PBEsol ΔSCF on r2SCAN+rVV10 geometries predicts that a surface Ru atom (bonded to 9 Ru, and to C of the adsorbate; 0.1 Å above the adsorbate-free surface's top heavy atom) beside intact adsorbed CO2 on bare Ru(0001) (coverage 0.99 per nm²) has a BE(Ru 3d5/2) relative to the Fermi edge with single-line experimental calibration of 279.72 eV and a XPS chemical shift of Ru 3d5/2 from the substrate component of -0.27 eV.